Simulation summary

Cu_3 cluster on a 1T-SnS2 monolayer, without surface reaction
functional: r²SCAN+rVV10
remark: this method missed its lab check; a much lower form may have been missed; rests on an intact structure that is metastable against reacting with the surface
energy of the heaped or upright form less the flat-lying form: -0.27 eV

amorphous InGaZnO4 cooled from the melt at 270 K/ps, O atom (bonded to 2 In and 2 Zn; 3.75 Å from the defect) at interstitial H (charge +1; as a hydroxyl; nearest metals In at 2.6 Å, In at 2.7 Å, In at 2.8 Å, Ga at 2.8 Å and Zn at 2.9 Å)
functional: r2SCAN
remark: such values missed their lab check; a learned potential made the glass; includes a lasting rearrangement of the glass
quadrupole coupling C_Q of ¹⁷O: 4.12 MHz
field-gradient asymmetry η: 0.51